Computed values

* Al3Sc(111) on Al2O3(01−12) (corundum structure): r2SCAN+rVV10 with HSE06 band edges electron Schottky barrier 3.38 eV